crystal & symmetry & case & theory & remark & ⁶⁹Ga isotropic hyperfine coupling [MHz] & axial hyperfine coupling constant b of ⁶⁹Ga (with A∥ = a + 2b) [MHz] \\
\hline
wurtzite GaN & - & germanium dopant on a nitrogen site, charge +2, spin 3/2, about C3v symmetry, nucleus: Ga with 4 N at 1.95 to 1.96 Å, 3.31 Å from the atom with the most spin & HSE06 hybrid DFT & the isotropic part lacks core polarization & -7.48 & 0.02 \\
InGaZnO4 & P2/m & Si on Ga's site next to a vacancy of Zn, Ga and Zn ordered in rows, charge 0, spin 1/2, about C1 symmetry, nucleus: Ga with 5 O at 1.87 to 2.18 Å, 1.89 Å from the atom with the most spin & DD-PBE0 on HSE06 geometries & this charge is never the stable one; the isotropic part lacks core polarization & -97.3 & -1.00 \\
beta-Ga2O3 & C2/m & W on Ga's site, charge +2, spin 1/2, on the Ga site with 6 O at a mean 2.00 Å, about Cs symmetry, nucleus: Ga with 4 O at 1.82 to 1.89 Å, 3.38 Å from the atom with the most spin, mean of 2 alike & PBEsol on HSE06 geometries & the isotropic part lacks core polarization & 90.9 & 3.81 \\
zinc blende GaAs & F-43m, No. 216 & nitrogen interstitial, charge 0, spin 1/2, about C2v symmetry, nucleus: Ga with 4 As at 2.46 to 2.49 Å, 6.28 Å from the atom with the most spin, mean of 2 alike & r2SCAN on HSE06 geometries & the isotropic part lacks core polarization; in a test radical the isotropic part was over 25% off the all-electron value & 30.1 & 2.56 \\